[G₀W₀@r2SCAN (with r2SCAN's spin-orbit coupling added)] Ac₅Sb₄F₃ (P1̄, no. 2): calculated least direct gap by G0W0 with spin-orbit coupling = 0.47 eV, calculated excess of the least direct gap over the band gap by G0W0 with spin-orbit coupling = 0.14 eV
[r2SCAN] InScSe₃ (R3c, no. 161): volume = 25.1 Å³ per atom
[the study of a defect (r2SCAN+rVV10, against HSE06's band edges, with one trapped carrier's self-interaction removed)] AlZn₂Cd₂LiS₆ (P1, no. 1), P on the S site: defect's formation energy in mid-gap, under the growth that favours it = 0.85 eV
[r2SCAN] CuTiHf (P6₃/mmc, no. 194): bulk modulus = 123 GPa
[HSE06+D3] famatinite (Cu₃SbS₄): calculated least direct gap = 0.88 eV, calculated band gap with spin-orbit coupling = 0.86 eV, density = 4.87 g/cm³, energy above competing phases = -25 meV/atom [lab value: band gap 0.74 eV (famatinite, 298 K), density 4.66 g/cm³ (famatinite, calculated from X-ray cell)]
[r2SCAN] Lu4Te5 (P-1): energy of formation = -1.47 eV per atom
[HSE06] Bi8In3RuTa4O27F (P1): net moment = 0.00 μB per atom
[RPBE] Pt3Ag2P (P4332): adsorption energy of H by RPBE = -0.30 eV
[r2SCAN+rVV10] CuLu₃S₅ (P2/m, no. 10): net moment = 0.00 μB per atom
[r2SCAN] CsRh4GeSiAs (P4/mmm): volume = 20.6 Å³ per atom
[r2SCAN] LiCu3S2 (Pn-3m): calculated band gap = 0.23 eV
[r2SCAN] Ga₆Y₁₇GdO₃₆ (Cm, no. 8): volume = 13.3 Å³ per atom